First-principles data

AlCdPt₆ (space group No. 123) by DFT-PBEsol -> density of states within about 0.2 eV of the Fermi level 0.783 states/eV per atom, shear modulus (Hill average) 76.90 GPa, Young's modulus (Hill average) 208.2 GPa, elastic constant C11 299.6 GPa, elastic constant C12 211.8 GPa, elastic constant C13 201.8 GPa
WNiO₄ (space group No. 13), under biaxial strain of +2% in the (010) plane, other dimensions fixed by DFT-PBEsol -> mean electron effective mass 0.84 electron masses
HfRuRhIn (space group P-43m), +3% biaxial strain in the (111) plane, other dimensions held by DFT-r2SCAN -> mean distance to the nearest neighbour 2.770 Å, shortest distance from Ru to its first shell of neighbours 2.739 Å, longest distance from Ru to its first shell of neighbours 2.849 Å
CdHgZn2S4 (space group Pm) by CAM-B3LYP -> computed band gap 4.7 eV
CaOF (space group No. 12), under biaxial strain of +3.6% in the (001) plane, other dimensions fixed by DFT (LDA) (remark: doubtful) -> hole mass (harmonic mean over directions) 6.395 m_e
HfS (space group No. 194) by DFT-r2SCAN -> elastic Debye temperature 396.4 K
Li₁₄P₂N₆O₃ (space group No. 147), under biaxial strain of -1.2% in the (0001) plane by DFT-PBEsol (remark: doubtful) -> hole mass (harmonic mean over directions) 2.244 m_e
Fe2Mo (space group P63/mmc) by WC (remark: doubtful) -> density of states within about 0.4 eV of the Fermi level 1.182 states/eV per atom, spin polarisation near the Fermi level 10.79 %, largest spin moment on one atom 1.065 μB